Computed values

* Cs6O2Te (P31m): r2SCAN+rVV10 lowest optic-mode frequency ω_opt,min 4 cm^-1, highest Γ-point phonon frequency including LO–TO splitting 348 cm^-1, total hyperbolic bandwidth 150 cm^-1
* Cd2ZrF8·6H2O (C2/c): r2SCAN+rVV10 lowest optic-mode frequency ω_opt,min 37 cm^-1, highest Γ-point phonon frequency including LO–TO splitting 3486 cm^-1